Simulation summary

compound; system; functional; remark; result
Si(111), with one H on each top Si atom; "Mo atom (in ClMoO2; bonded to 2 O and Cl, and to Si of the surface) of the adsorbed product of the step Si-H* + MoO2Cl2 → Si-MoO2Cl* + HCl, coverage 0.87 per nm²"; r2SCAN ΔSCF on r2SCAN+rVV10 geometries; "its lab check passed, but had no case like this; its calibration, in a metal, may not carry over; the product may have lower forms; less sure, as electrons probably drifted into a level that the hole pulls down; less sure for a transition metal in a compound"; Mo 3d5/2 XPS binding energy referred to the vacuum level of the surface before adsorption and calibrated to a single measured peak 235.49 eV
amorphous In-Ga-Zn oxide (In:Ga:Zn = 2:2:1); "Zn atom (bonded to 4 O; 2.22 Å from the defect) at interstitial H (charge -1; as a hydroxyl; nearest metals Zn at 2.2 Å, In at 2.5 Å, In at 2.6 Å, Ga at 2.7 Å and Zn at 2.7 Å)"; r2SCAN; "such values missed their lab check; a learned potential made the glass; metals trap two of the electrons, and in HSE06 such forms are almost never as stable as charge +1; includes a lasting rearrangement of the glass"; "⁶⁷Zn quadrupolar coupling constant C_Q -22.8 MHz; EFG asymmetry parameter η 0.45"
gas-phase dissociative electron attachment e⁻ + Ti(SiH3)(OMe)3 → Ti(OMe)3 + SiH3⁻; -; B2GP-PLYP-D3(BJ)//ωB97X-D3(BJ); not checked against measurements; thermochemical threshold at 0 K 0.94 eV
α-quartz SiO2; Ag at an interstitial site, charge 0, spin 1/2, about C2 symmetry, nucleus: O with 2 Si at 1.61 to 1.71 Å, 2.58 Å from the atom with the most spin, mean of 2 alike; r2SCAN on HSE06 geometries; "this charge is never the stable one; in a test radical the isotropic part was over 25% off the all-electron value"; "a_iso(¹⁷O) -119 MHz; ¹⁷O dipolar hyperfine coupling T (A∥ = a_iso + 2T) -22.3 MHz"
InGaZnO4 with an amorphous structure; "O atom (bonded to 3 In and 1 Ga; 3.75 Å from the defect) at an O vacancy (charge +2; the missing O was bonded to 2 In, 1 Ga and 1 Zn; nearest metals Ga at 2.2 Å, Zn at 2.4 Å, In at 2.4 Å, In at 3.0 Å and Zn at 3.4 Å)"; r2SCAN; "not checked against measurements; a learned potential made the glass; without the cell's charged background, about 0.2 eV higher per unit of positive charge; with the core hole its sign may differ"; "O 1s BE shift (initial state only) vs. mean O BE of the defect-free film -0.14 eV; O 1s BE shift (initial state only, same atom, defective minus pristine) 0.04 eV"
bare anatase TiO2(101); "C atom (in C5HF6O2; bonded to O and 2 C; one of 2 alike) of reacted hexafluoroacetylacetone (enol) (split into C5HF6O2 (on Ti) and H (on O)), coverage 0.86 per nm²"; r2SCAN ΔSCF on r2SCAN+rVV10 geometries; "its lab check passed, but had no case like this; other products may be lower; less sure, as electrons probably drifted into a level that the hole pulls down"; C 1s XPS binding energy referred to the vacuum level of the surface before adsorption and calibrated to a single measured peak 292.91 eV
amorphous In-Ga-Zn-O (In:Ga:Zn = 3:1:2); "In atom (neighbours O at 2.09, 2.12, 2.15, 2.16 and 2.16 Å; nearest metal In at 3.17 Å; 5.38 Å from the defect) at an O vacancy (charge +1; the missing O was bonded to 1 In, 2 Ga and 1 Zn; nearest metals In at 1.8 Å, Ga at 2.1 Å, Zn at 2.1 Å, Ga at 2.2 Å and In at 3.8 Å)"; LAK on r2SCAN geometries; "not checked against measurements; a learned potential made the glass; it may ionize in a larger cell; the isotropic part lacks core polarization; this form is never the stable one in HSE06"; "¹¹⁵In isotropic hyperfine coupling constant 96.0 MHz; smallest-magnitude eigenvalue of the In-115 hyperfine matrix 95.0 MHz; ¹¹⁵In hyperfine coupling tensor principal component (intermediate in magnitude) 95.0 MHz; ¹¹⁵In hyperfine interaction along the principal axis of strongest coupling 99.0 MHz"
Ga at an Ti site in a-Ti42C17N41; mean over sites; RPBE on r2SCAN geometries; "not checked against measurements; a learned potential made the glass; some hops end in hardly any well; sites were chosen for an easy hop of the host's atom"; vacancy-mediated migration barrier into an adjacent Ti vacancy 0.53 eV
isolated neutral C–Ta diatomic system; lowest electronic state found, relative to the separate atoms; scalar-relativistic LDA; "not checked against measurements; lacks spin-orbit coupling, which matters here"; "interaction potential at an internuclear distance of 0.8 Å 117.7 eV; interaction potential at an internuclear distance of 0.9 Å 66.86 eV; interaction potential at an internuclear distance of 1 Å 36.93 eV; interaction potential at an internuclear distance of 1.1 Å 18.67 eV; interaction potential at an internuclear distance of 1.2 Å 7.547 eV; interaction potential at an internuclear distance of 1.3 Å 0.740 eV"
SiH4 surface species on the silicon termination of C54-TiSi2(111) with CH3CH(CH3)O preadsorbed at an areal density of 4.4 nm⁻²; 1.36 nm² cell; r2SCAN+rVV10//rev-vdW-DF2; "the same calculation in rev-vdW-DF2 missed its lab check on clean surfaces; the surface itself rearranges; the layer rearranges into a lower form than its reference; an adsorbed state may be short-lived; it may split as it lands; a pose with a barely broken bond is lower; the search may have missed a lower arrangement of the layer"; E_ads − E_ads(clean surface), positive if weaker 0.05 eV
atomic Cl adsorbed on fluorinated α-Al2O3(0001), with 15.3 bridging F per nm²; coverage 0.73 per nm²; RPBE-D3//r2SCAN+rVV10; not checked against measurements; "adsorption energy, negative when adsorption is favourable -0.12 eV; energy of adsorption from half an isolated Cl2 molecule 1.17 eV"
the gas-phase protolysis TaF5 + (CH3)2NNH2 → Ta(CH3N(CH3)NH)F4 + HF; -; transition-state theory with Eckart tunneling on ωB97M-V//ωB97X-D3(BJ); "this method missed its lab check on rates; the pair may be trapped as a complex"; "log10(k_∞/cm³ molecule⁻¹ s⁻¹) at 100 °C -15.7; log10(k_∞/cm³ molecule⁻¹ s⁻¹) at 200 °C -15.6; log10(k_∞/cm³ molecule⁻¹ s⁻¹) at 300 °C -15.5; log10(k_∞/cm³ molecule⁻¹ s⁻¹) at 400 °C -15.4"